First-principles data

Q: What does SevenNet-0 (machine-learned potential) give for Sr₂O₅I (space group C2) (remark: without LO-TO splitting)?
A: The top zone-centre optical mode is 625 1/cm.

Q: What does MVS give for Fe₂CuIO₆ (space group R3)?
A: The maximum local spin moment is 3.972 Bohr magnetons.

Task: estimate the DFT-LDA result for Hf₂Si (space group I4/mcm).
Answer: formation energy from the elements -0.79 eV/atom
Measurements on it find a formation enthalpy of -190 kJ/mol (298 K).

Q: What does PBEsol+SOC give for BaSi₂ (space group P6/mmm) (+1% uniaxial deformation along [11-20])?
A: The density of states within about 0.2 eV of the Fermi energy is 0.599 states/eV per atom and the average Fermi velocity is 5.595 10⁵ m/s.

Q: What does r2SCAN meta-GGA give for Sb₂ScAlO₆ (space group R3m) ([1-100]–[0001] shear strain: +2.25%)?
A: The computed electronic band gap is 3.66 eV.

Task: estimate the DFT (PBEsol) result for TiCu3 (space group Fm-3m).
Answer: volume 12.4 A^3/atom

Task: estimate the evGW0@r2SCAN result for IrAsTe (space group P213).
Answer: computed electronic band gap 1.18 eV

Q: What does rVV10 give for Au₂P₂SeS₃ (space group Cm)?
A: The density of states within about 0.4 eV of the Fermi energy is 0.145 states/eV per atom and the maximum zone-centre vibrational frequency of the computational cell is 512.4 1/cm.

Task: estimate the TM result for C11b Cr2Al (space group I4/mmm) (-1.6% biaxial strain in the (110) plane).
Answer: volume 11.9 A^3/atom

Task: estimate the HSE12 result for ordered TaSi₀.₅Ge₀.₅ (space group Cmmm).
Answer: density of states within about 0.2 eV of the Fermi energy 0.296 states/eV per atom and average Fermi velocity 10.04 10⁵ m/s

Q: What does HISS+SOC give for Lu₃H₃I₂ClBr₃ (space group Cm)?
A: The computed smallest valence-to-conduction band gap at the same k-point is 4.921 eV.

Task: estimate the r2SCAN meta-GGA result for Ir5Si (space group Cmmm).
Answer: density of states within about 0.2 eV of the Fermi energy 0.780 states/eV per atom, GH 144.4 GPa, E_VRH 380.0 GPa, νH 0.316, longitudinal sound velocity vl (polycrystalline) 5.214 km/s and S-wave velocity of the polycrystalline material 2.707 km/s